Calculated properties

r2SCAN molecular dynamics run on α-cristobalite SiO2(101) with 4.9 single silanols per nm², then modified (added HF: 3.7 per nm²), recoil ejection of HF from the surface, kick along the outward normal to the group HF as a whole, which has no covalent bonds to the surface and whose F lies 0.45 Å below the highest atom, 1.63 nm² cell at 0 K (remark: not checked against measurements; may be off, as the trajectory didn't conserve energy well) finished: outward kinetic energy left to the FH(OH2) once it has escaped (estimated after a recoil of 1.359 eV) = 0.02 eV